Sr2Zn2SiN4 [P21/c] | r²SCAN | net spin moment 0.00 μB/atom
monoclinic TiCuBiO4 [P2_1/c] | r2SCAN+rVV10 | net spin moment 0.00 μB/atom
orthorhombic Co2WB [Cmcm] | r²SCAN | net spin moment 0.00 μB/atom
Cu6Sn [P21/m] | r²SCAN | net spin moment 0.00 μB/atom